First-principles data

DFT-r2SCAN predicts that Mo$_3$CrN$_4$ in P$\bar{3}$m1 has an energy of formation of -0.47 eV per atom.
PBE+U gives an ultrathin sheet of titanium nitride iodide (+4% uniaxial strain along the shortest lattice vector) an electron affinity of 5.11 eV.